Simulation summary

| compound | space group | system | functional | result |
|---|---|---|---|---|
| In₄PSb₃ | R3m, No. 160 | - | PBEsol | D(E) averaged from about 0.2 eV below to about 0.2 eV above E_F 0.052 states/eV per atom |
| AlGaNi₂CoFeTi₂ | Pmm2, No. 25 | - | r²SCAN | D(E) averaged from about 0.2 eV below to about 0.2 eV above E_F 0.348 states/eV per atom; spin polarization around the Fermi energy 86.32 %; max. atomic spin moment m_s 1.347 μ_B |
| Ni₅Pu | P6/mmm, No. 191 | - | r²SCAN | D(E) averaged from about 0.2 eV below to about 0.2 eV above E_F 1.060 states/eV per atom; spin polarization around the Fermi energy -0.81 %; max. atomic spin moment m_s 4.713 μ_B |
| PtZn2Ag2 | Cm | - | HSEsol | D(E) averaged from about 0.2 eV below to about 0.2 eV above E_F 0.197 states/eV per atom |
| SnPt₂Si | P2₁/m, No. 11 | at the lattice parameters of Pt₂GaSi | r2SCAN-L | D(E) averaged from about 0.2 eV below to about 0.2 eV above E_F 0.281 states/eV per atom |
| Pt₂UGe₂ | P4/nmm, No. 129 | - | LDA | D(E) averaged from about 0.2 eV below to about 0.2 eV above E_F 2.200 states/eV per atom; spin polarization around the Fermi energy 77.17 %; max. atomic spin moment m_s 1.984 μ_B |
| Sc₄Se | Cmce, No. 64 | - | r2SCAN+rVV10 | D(E) averaged from about 0.2 eV below to about 0.2 eV above E_F 1.192 states/eV per atom |
| TiAl3-type Pd₃Ta | - | at a pressure of 20 GPa | r²SCAN | D(E) averaged from about 0.2 eV below to about 0.2 eV above E_F 0.315 states/eV per atom; average Fermi velocity 5.868 10⁵ m/s |
| Nb₂PdSe₆ | C2/m, No. 12 | - | OFR2 | D(E) averaged from about 0.2 eV below to about 0.2 eV above E_F 0.543 states/eV per atom |
| Sb₂NaTe₄ | P3m1, No. 156 | - | r2SCAN+rVV10 | D(E) averaged from about 0.2 eV below to about 0.2 eV above E_F 0.448 states/eV per atom |
| Cu₃ZrS₄ | P4̄3m, No. 215 | - | r²SCAN | D(E) averaged from about 0.2 eV below to about 0.2 eV above E_F 1.047 states/eV per atom; G_VRH 17.09 GPa; VRH Young's modulus 43.78 GPa; C11 78.15 GPa; C12 10.87 GPa; C44 10.47 GPa |
| Ga₂Zr₃ | P4/mbm, No. 127 | - | HSE03 | D(E) averaged from about 0.2 eV below to about 0.2 eV above E_F 0.937 states/eV per atom |